Simulation summary

The (100) surface of NbTiO4 (Cmmm) (6.7 Å film) was studied in GGA-PBE, where its average DOS within approximately ±0.2 eV of the Fermi level equals 0.486 states/eV per atom.
Within GGA-PBE, a hcp aluminum(10-10) slab (slab thickness = 12.3 Å) (remark: doubtful) is found to have an average DOS within approximately ±0.2 eV of the Fermi level of 0.433 states/eV per atom.
Within LDA, a TiGeSb(100) slab (P4/nmm) (slab thickness = 5.5 Å) is found to have an average DOS within approximately ±0.2 eV of the Fermi level of 0.897 states/eV per atom.
Within vdW-DF, the (001) surface of Ag (Fm-3m) (8.1 Å film) is found to have an average DOS within approximately ±0.2 eV of the Fermi level of 0.244 states/eV per atom.
Within GGA-PBE, a 2D slab of HfSTe (P3m1) (2-layer slab) is found to have an average DOS within approximately ±0.2 eV of the Fermi level of 0.209 states/eV per atom.
a Ni2MnGa(100) slab (I4/mmm) (slab thickness = 7.5 Å) was studied in r²SCAN, where its average DOS within approximately ±0.2 eV of the Fermi level equals 0.557 states/eV per atom, its spin polarization near the Fermi level equals -20.43 % and its largest atomic spin magnetic moment equals 4.111 μ_B.
Within GGA-PBEsol, delafossite PtCoO2 (remark: doubtful) is found to have an average DOS within approximately ±0.2 eV of the Fermi level of 0.193 states/eV per atom and a mean magnitude of the group velocity on the Fermi surface of 5.873 10⁵ m/s.
The (110) facet of tetra-auricupride (AuCu) (slab thickness = 8.1 Å) was studied in GGA-PBEsol, where its average DOS within approximately ±0.2 eV of the Fermi level equals 0.318 states/eV per atom.
a RuTiO4(010) slab (Cmmm) (slab thickness = 13.3 Å) was studied in WC, where its average DOS within approximately ±0.2 eV of the Fermi level equals 0.587 states/eV per atom, its spin polarization near the Fermi level equals -16.00 % and its largest atomic spin magnetic moment equals 0.846 μ_B.
Within GGA-PBEsol, a 2D slab of FeNbSe4 (Cm) (2-layer slab) (remark: doubtful) is found to have an average DOS within approximately ±0.2 eV of the Fermi level of 0.300 states/eV per atom.
A 2D slab of TaSSe (P63mc) (1-layer slab) was studied in LDA, where its average DOS within approximately ±0.2 eV of the Fermi level equals 0.810 states/eV per atom.
The (110) facet of ditantalum nitride (Ta2N) (I41/amd) (slab thickness = 7.7 Å) was studied in optB86b-vdW, where its average DOS within approximately ±0.2 eV of the Fermi level equals 0.746 states/eV per atom.
The (010) surface of TaW6 (Fmmm) (11.2 Å film) was studied in GGA-PBEsol, where its average DOS within approximately ±0.2 eV of the Fermi level equals 0.670 states/eV per atom.
A (001)-oriented slab of copper (Cu) (approximately 11 Å thick) was studied in PBE+D3(BJ) (remark: doubtful), where its average DOS within approximately ±0.2 eV of the Fermi level equals 0.290 states/eV per atom.
The (110) surface of ScHfRu2 (P4/mmm) (6.8 Å film) was studied in GGA-PBEsol, where its average DOS within approximately ±0.2 eV of the Fermi level equals 1.038 states/eV per atom.
a RuNiAl2(110) slab (P4/mmm) (slab thickness = 8.4 Å) was studied in GGA-PBE, where its average DOS within approximately ±0.2 eV of the Fermi level equals 0.544 states/eV per atom.